Relaxed structures from a DFT study of the reaction O-H* + O-Zr(OH)3* → (O)2Zr(OH)2* + H2O (condensation; following O-H* + ZrCl4 → O-ZrCl3* + HCl and then O-ZrCl3* + H2O → O-ZrCl2(OH)* + HCl and then O-ZrCl2(OH)* + H2O → O-ZrCl(OH)2* + HCl and then O-ZrCl(OH)2* + H2O → O-Zr(OH)3* + HCl; the grafted Zr is bonded to one O and two OH of the surface) on hydroxylated α-Al2O3(0001), with 15.3 bridging OH per nm²

They can include metastable forms, forms that only their symmetry keeps from distorting, and reference structures, such as a clean host or a free molecule. Many lattices were held, and may come from another functional. Learned potentials proposed many of the starting structures, and made any amorphous part.

A slab (49 Al, 21 H, 86 O and 1 Zr atoms), relaxed in r2SCAN+rVV10 with the first 35 atoms held:
157
Lattice="12.5758 0 0 -6.2879 10.891 0 0 0 22.5" pbc="T T F"
Al 0.001 0 6
Al 8.085 1.556 6
Al 3.594 3.112 6
Al -0.897 4.668 6
Al 7.187 6.224 6
Al 2.696 7.78 6
Al -1.796 9.335 6
O 11.002 0.59 6.137
O 1.299 1.069 6.137
O 3.871 1.453 6.137
O 6.511 2.146 6.137
O 9.383 2.625 6.137
O -0.621 3.009 6.137
O 2.019 3.702 6.137
O 4.892 4.181 6.137
O 7.464 4.565 6.137
O -2.472 5.258 6.137
O 0.401 5.737 6.137
O 2.972 6.121 6.137
O 5.612 6.814 6.137
O -4.091 7.293 6.137
O -1.519 7.677 6.137
O 1.121 8.369 6.137
O 3.994 8.848 6.137
O 6.565 9.233 6.137
O -3.37 9.925 6.137
O -0.498 10.404 6.137
O 2.074 10.788 6.137
Al 5.39 1.038 7.002
Al 0.899 2.594 7.002
Al 8.984 4.149 7.002
Al 4.492 5.705 7.002
Al 0.001 7.261 7.002
Al -4.49 8.817 7.002
Al 3.594 10.373 7.002
Al 2.695 0.52 7.279
Al 10.781 2.073 7.279
Al 6.288 3.63 7.279
Al 1.798 5.189 7.28
Al -2.693 6.743 7.277
Al 5.389 8.298 7.279
Al 0.899 9.854 7.279
O 4.273 0.068 8.281
O 6.786 0.561 8.276
O 9.6 0.936 8.277
O -0.214 1.621 8.277
O 2.295 2.114 8.277
O 5.103 2.486 8.279
O 7.872 3.179 8.283
O 10.381 3.674 8.278
O 0.616 4.043 8.275
O 3.376 4.736 8.275
O 5.891 5.224 8.274
O 8.702 5.599 8.282
O -1.117 6.292 8.276
O 1.397 6.786 8.274
O 4.21 7.155 8.277
O 6.976 7.842 8.282
O -3.093 8.335 8.28
O -0.287 8.713 8.275
O 2.482 9.405 8.277
O 4.994 9.892 8.272
O -4.772 10.263 8.278
Al 8.086 1.554 9.149
Al 3.586 3.116 9.147
Al -0.891 4.671 9.136
Al 7.184 6.216 9.143
Al -1.794 9.334 9.149
Al -6.286 10.888 9.145
Al 2.696 7.779 9.16
Al 5.38 1.042 9.607
Al 0.901 2.596 9.616
Al 8.99 4.151 9.607
Al 4.477 5.711 9.608
Al 0.007 7.27 9.609
Al -4.49 8.809 9.607
Al 3.591 10.367 9.604
O 4.706 4.072 10.443
O 0.213 5.636 10.446
O 1.305 8.286 10.446
O 8.367 0.14 10.457
O 11.19 0.463 10.454
O 1.113 0.955 10.46
O 3.856 1.678 10.469
O 6.693 2.039 10.462
O 9.203 2.533 10.48
O -0.631 3.217 10.454
O 2.204 3.596 10.467
O 7.469 4.783 10.47
O -2.284 5.149 10.48
O 2.97 6.351 10.46
O 5.805 6.696 10.455
O 8.31 7.177 10.478
O -1.514 7.898 10.473
O 3.811 8.742 10.459
O 6.57 9.441 10.463
O -3.184 9.804 10.465
O -0.685 10.304 10.459
Al 2.689 0.506 11.374
Al 10.787 2.038 11.386
Al 6.261 3.623 11.374
Al -2.679 6.74 11.388
Al 5.385 8.279 11.393
Al 0.91 9.873 11.378
Al 1.809 5.221 11.466
Al 8.061 1.599 11.718
Al 3.567 3.154 11.702
Al -0.842 4.684 11.671
Al 7.162 6.233 11.701
Al 2.672 7.807 11.733
Al -1.805 9.359 11.717
Al 6.275 10.871 11.711
O 4.218 7.312 12.546
O 4.058 0.001 12.607
O 6.941 0.469 12.604
H 4.81 0.619 12.637
O 9.587 1.143 12.581
O -0.447 1.454 12.612
O 2.415 2.046 12.643
O 5.092 2.647 12.552
O 7.632 3.117 12.629
H 8.249 3.864 12.605
O 0.66 4.28 12.581
O 3.197 4.657 12.611
O 6.026 5.112 12.582
O 8.697 5.741 12.632
O -1.282 6.194 12.592
O 1.569 6.699 12.601
O 6.781 7.744 12.628
O -2.93 8.211 12.614
H 7.515 8.383 12.645
O -0.262 8.913 12.578
O 2.28 9.351 12.606
O 5.141 9.747 12.595
H 3.041 9.957 12.631
O -4.756 10.449 12.581
O -1.815 3.505 12.676
H 3.925 5.297 12.67
H 0.655 7.011 12.677
H 10.011 3.831 13.176
H 7.355 0.18 13.423
H 6.348 4.847 13.447
H 5.497 9.479 13.447
H 9.802 1.4 13.479
H 2.828 1.711 13.458
H 5.24 2.894 13.466
H -1.46 6.004 13.516
H 8.682 6.206 13.475
H 4.332 7.501 13.477
H -2.529 8.032 13.469
H -0.11 9.231 13.47
H -4.605 10.747 13.485
Zr 0.433 2.742 13.772
O 1.693 1.677 15.015
O -0.743 3.348 15.291
H 1.551 1.553 15.955
H -0.574 3.357 16.234

A slab (49 Al, 21 H, 86 O and 1 Zr atoms), relaxed in r2SCAN+rVV10 with the first 35 atoms held:
157
Lattice="12.5758 0 0 -6.2879 10.891 0 0 0 22.5" pbc="T T F"
Al 0.001 0 6
Al 8.085 1.556 6
Al 3.594 3.112 6
Al -0.897 4.668 6
Al 7.187 6.224 6
Al 2.696 7.78 6
Al -1.796 9.335 6
O 11.002 0.59 6.137
O 1.299 1.069 6.137
O 3.871 1.453 6.137
O 6.511 2.146 6.137
O 9.383 2.625 6.137
O -0.621 3.009 6.137
O 2.019 3.702 6.137
O 4.892 4.181 6.137
O 7.464 4.565 6.137
O -2.472 5.258 6.137
O 0.401 5.737 6.137
O 2.972 6.121 6.137
O 5.612 6.814 6.137
O -4.091 7.293 6.137
O -1.519 7.677 6.137
O 1.121 8.369 6.137
O 3.994 8.848 6.137
O 6.565 9.233 6.137
O -3.37 9.925 6.137
O -0.498 10.404 6.137
O 2.074 10.788 6.137
Al 5.39 1.038 7.002
Al 0.899 2.594 7.002
Al 8.984 4.149 7.002
Al 4.492 5.705 7.002
Al 0.001 7.261 7.002
Al -4.49 8.817 7.002
Al 3.594 10.373 7.002
Al 2.694 0.519 7.28
Al 10.779 2.074 7.279
Al 6.289 3.63 7.278
Al 1.797 5.186 7.277
Al -2.695 6.742 7.278
Al 5.391 8.3 7.279
Al 0.9 9.856 7.278
O 4.279 0.068 8.283
O 6.787 0.557 8.28
O 9.598 0.932 8.276
O -0.215 1.624 8.281
O 2.295 2.115 8.275
O 5.109 2.486 8.278
O 7.867 3.176 8.279
O 10.378 3.668 8.277
O 0.612 4.048 8.281
O 3.378 4.731 8.277
O 5.89 5.226 8.274
O 8.7 5.597 8.274
O -1.114 6.291 8.282
O 1.396 6.783 8.279
O 4.209 7.154 8.273
O 6.972 7.848 8.275
O -3.091 8.339 8.275
O -0.283 8.712 8.281
O 2.477 9.402 8.279
O 4.993 9.897 8.276
O -4.772 10.268 8.276
Al 3.597 3.105 9.146
Al 7.188 6.224 9.144
Al 2.699 7.783 9.148
Al -1.8 9.336 9.149
Al 0.005 -0.001 9.159
Al 8.087 1.554 9.152
Al -0.907 4.662 9.156
Al 5.387 1.037 9.616
Al 0.888 2.586 9.607
Al 8.975 4.147 9.609
Al 4.501 5.705 9.601
Al -0.005 7.271 9.598
Al -4.493 8.826 9.606
Al 3.601 10.376 9.608
O 2.195 3.596 10.45
O 2.971 6.34 10.44
O 8.3 7.184 10.441
O 8.366 0.121 10.457
O 11.188 0.483 10.465
O 1.112 0.965 10.465
O 3.866 1.683 10.465
O 6.692 2.031 10.472
O 9.191 2.519 10.464
O -0.62 3.24 10.469
O 4.7 4.076 10.46
O 7.456 4.788 10.457
O -2.287 5.142 10.461
O 0.202 5.645 10.472
O 5.803 6.704 10.453
O -1.52 7.898 10.469
O 1.31 8.242 10.477
O 3.815 8.741 10.452
O 6.569 9.464 10.46
O -3.18 9.82 10.46
O -0.671 10.288 10.476
Al 1.79 5.19 11.281
Al 2.697 0.527 11.41
Al 10.777 2.077 11.389
Al 6.285 3.638 11.396
Al -2.722 6.732 11.366
Al 5.411 8.303 11.403
Al 0.932 9.842 11.368
Al 12.551 0.019 11.735
Al 8.055 1.576 11.722
Al 3.581 3.156 11.717
Al -0.918 4.694 11.746
Al 7.167 6.251 11.708
Al 2.765 7.779 11.724
Al -1.815 9.354 11.708
O 8.689 5.752 12.544
O 6.949 0.406 12.611
O 9.595 1.104 12.568
O -0.433 1.548 12.625
O 2.433 2.029 12.578
O 5.109 2.67 12.567
O 7.646 3.098 12.626
O 10.521 3.556 12.607
O 3.144 4.68 12.601
O 6.019 5.143 12.586
O -1.407 6.21 12.634
O 1.639 6.648 12.649
O 4.275 7.367 12.591
O 6.803 7.781 12.595
O -2.968 8.236 12.569
H 7.562 8.39 12.609
O -0.269 8.808 12.606
O 2.282 9.292 12.608
O 5.121 9.779 12.582
O -4.766 10.457 12.574
O -2.208 10.863 12.627
H 4.809 0.615 12.666
H 0.326 2.156 12.651
H 8.401 3.712 12.654
O 0.554 4.315 12.697
H 4.491 6.423 12.671
H -0.821 6.971 12.723
H 3.044 9.898 12.665
H 0.84 7.187 12.756
H 7.385 0.135 13.424
H -1.642 3.28 13.431
H 5.379 9.416 13.434
H 9.77 1.369 13.472
H 2.625 1.89 13.515
H 5.262 2.892 13.486
H 6.343 4.898 13.456
H 8.896 5.968 13.453
H -2.707 7.999 13.461
H -0.165 9.219 13.469
H -4.607 10.702 13.487
Zr 1.86 4.763 14.088
O 2.293 3.125 15.167
H 1.756 7.104 15.419
O 1.605 6.159 15.477
H 2.403 2.996 16.111
